Crystal & Space group & Method & Result \\
\hline
IrSn & P$\bar{3}$m1 & DFT-PBEsol & unit-cell edge length a 3.981 Å; c 5.595 Å \\
ordered In$_{0.625}$Al$_{0.375}$P$_{0.375}$As$_{0.625}$ & Pm & AM05 & calculated widest DOS gap near the Fermi level E$_F$ 0.734 eV; calculated electronic gap between occupied and empty levels 0.734 eV \\